DFT results

1. bare amorphous HfO2 surface, reaction Ru(tmm)(CO)3 → Ru(tmm)(CO)2* + CO (Ru(tmm)(CO)3 = tricarbonyl(trimethylenemethane)ruthenium), 1.19 nm² cell: ωB97M-V//r2SCAN+rVV10 (remark: r2SCAN+rVV10 missed its lab check on barriers; one patch of a glass that a learned potential made; the adsorbed molecule has a nearly broken bond) transition-state energy relative to the adsorbed state 1.30 eV
2. clean TiN (100) facet, reaction RuCpEt(CO)2 → Ru(C5H5)Et(CO)* + CO* (RuCpEt(CO)2 = dicarbonyl(cyclopentadienyl)(ethyl)ruthenium) at a full inhibitor layer of acetylacetone (enol) (bound by Hacac → C5H7O2* + ½ H2; 3.4 per nm²), 1.78 nm² cell: rev-vdW-DF2//r2SCAN+rVV10 (remark: not checked against measurements; from a constrained structure, not a true saddle; its electronic state is in doubt) transition-state energy relative to the adsorbed state 4.33 eV
3. (101) face of α-cristobalite (SiO2) bearing 4.9 single silanol groups per square nanometer, reaction O-H* + Ru(PhEt)(Et-chd) → O-Ru(Et-chd)(PhEt·H)* (Ru(PhEt)(Et-chd) = (1-ethyl-1,4-cyclohexadiene)(ethylbenzene)ruthenium), 1.63 nm² cell: r2SCAN+rVV10 (remark: this method missed its lab check on barriers; a lower path may exist) transition-state energy relative to the adsorbed state 1.81 eV, transition-state energy referenced to the reactants at infinite separation 0.80 eV
4. (0001)-oriented β-Si3N4 surface exposing 6.0 Si-H sites/nm² and 6.0 NH sites/nm², reaction Si-H* + Ru(dmbd)(CO)3 → Si-Ru(CO)3(dmbd·H)* (Ru(dmbd)(CO)3 = tricarbonyl(2,3-dimethylbutadiene)ruthenium), 1.50 nm² cell: r2SCAN+rVV10 (remark: this method missed its lab check on barriers) transition-state energy relative to the adsorbed state 2.03 eV, transition-state energy referenced to the reactants at infinite separation 1.40 eV